DFT results

Compound & Symmetry & Method & Electron–hole binding energy of the lowest direct excitonic state [eV] & Energy of the lowest optically active exciton [eV] & E$_{onset}$ (α = 10 μm⁻¹) [eV] & Reflectance R at λ = 589 nm [%] & 589 nm refractive index & 193 nm refractive index & observed \\
\hline
SiO$_{2}$ & P-3m1 & HSE06+BSE & 0.803 & 7.838 & 7.717 & 7.206 & 1.734 & 1.929 & SiO2 (α-cristobalite): refractive index = 1.484 (single value); SiO2 (α-quartz, P3121): exciton binding energy = 0.6 eV (single crystal, approximate, absorption edge minus first exciton peak) \\